Simulation summary

rev-vdW-DF2 predicts that MoCpN(CO) adsorbed on Mo(110) has a shortest molybdenum-molybdenum bond from adsorbate to surface of 2.56 angstrom, a nearest-neighbour C_ads–Mo_surf distance of 2.14 angstrom, a nearest-neighbour O_ads–Mo_surf distance of 2.15 angstrom, a nearest-neighbour N_ads–Mo_surf distance of 2.06 angstrom, a r_max(Mo–C), adsorbate-internal bonds of 2.37 angstrom and a largest C-C bond length inside the adsorbate of 1.43 angstrom.
rev-vdW-DF2 gives Mo(HN(CH3)2)(N(CH3)2)(NH2) adsorbed on Mo/N-terminated β-Mo2N(001) a shortest molybdenum-molybdenum bond from adsorbate to surface of 2.27 angstrom, a nearest-neighbour N_ads–Mo_surf distance of 2.16 angstrom, a r_max(Mo–N), adsorbate-internal bonds of 2.30 angstrom and a r_max(C–N), adsorbate-internal bonds of 1.48 angstrom.
rev-vdW-DF2 predicts that MoI/Mo3Si(110) (Si-terminated) has a shortest molybdenum-molybdenum bond from adsorbate to surface of 2.43 angstrom, a nearest-neighbour Mo_ads–Si_surf distance of 2.54 angstrom and a molybdenum–iodine bond length in the adsorbate of 2.63 angstrom.